| Compound | Symmetry | System | Method | Remark | Result |
|---|---|---|---|---|---|
| tetragonal ScMnAl$_5$ | P4/mmm, #123 | - | r2SCAN meta-GGA | With all its spins parallel, the crystal lies 12 meV per spin above this order in r2SCAN, which is far less than in the model. So its spins don't follow the model, and none of these values can be relied on | Neel temperature 385 K; Curie Weiss temperature -73 K; magnon bandwidth 209 meV; fastest magnon speed 43 km/s |
| rhombohedral yttrium monochloride | R$\bar{3}$m, #166 | - | HSE06 hybrid DFT | - | calculated band gap 0.84 eV |
| orthorhombic Ca$_2$PtZn | Amm2, #38 | - | r2SCAN meta-GGA | - | field gradient Vzz (Pt) 14.5 ×10²¹ V/m²; field gradient's asymmetry (Pt) 0.59 |
| P-3m1 Cs2PtC2(11-20) on Ia-3 In2O3(100) | - | - | r²SCAN+rVV10 | - | work of separation 1.20 J/m² |
| Nb4Au2CN | P-3m1 | - | r2SCAN meta-GGA | - | field gradient Vzz (Au) -36.4 ×10²¹ V/m²; field gradient's asymmetry (Au) 0.00; quadrupole coupling size (Au) 482 MHz; highest NQR line (Au) 241 MHz; field gradient Vzz (C) -0.07 ×10²¹ V/m² |
| rhombohedral ScAu$_6$Zn$_8$ | R$\bar{3}$, #148 | - | r2SCAN meta-GGA | - | field gradient Vzz (Au) -14.1 ×10²¹ V/m²; field gradient's asymmetry (Au) 0.48 |
| rhombohedral SrIrInSn | R3m, #160 | Mössbauer signal from 193Ir nuclei | r2SCAN meta-GGA | - | quadrupole splitting (Ir) 2.83 mm/s; field gradient Vzz (Ir) 18.3 ×10²¹ V/m²; field gradient's asymmetry (Ir) 0.00 |
| PbMnIrO6 | P-31c | - | r²SCAN + SOC | - | magnetic anisotropy constant 21.5 MJ/m³; magnetic anisotropy energy 7.9 meV per magnetic atom |
| orthorhombic CuPSe | Pnma, #62 | - | r2SCAN meta-GGA | - | least unscreened plasma energy over polarisations 1.20 eV |
| monoclinic IrHCl4 | C2/c | 193Ir Mössbauer spectroscopy | r²SCAN+rVV10 | - | quadrupole splitting (Ir) 0.88 mm/s; field gradient Vzz (Ir) 5.70 ×10²¹ V/m²; field gradient's asymmetry (Ir) 0.15 |
| orthorhombic AgPdAuO$_4$ | Imma, #74 | - | r2SCAN meta-GGA | - | field gradient Vzz (Au) 17.2 ×10²¹ V/m²; field gradient's asymmetry (Au) 0.93; quadrupole coupling size (Au) 228 MHz; highest NQR line (Au) 129 MHz |
| orthorhombic SrCoGa$_2$ | Cmcm, #63 | - | r2SCAN meta-GGA | - | Curie Weiss temperature -187 K |